Calculated properties

When Mg4Mn5Te3O18 in P-1 is calculated with r²SCAN+U, the shear modulus is 61 GPa and the Young's modulus is 158 GPa.

When orthorhombic InNi2Tm2 in Cmmm is calculated with r²SCAN, the shear modulus is 42 GPa and the Young's modulus is 109 GPa.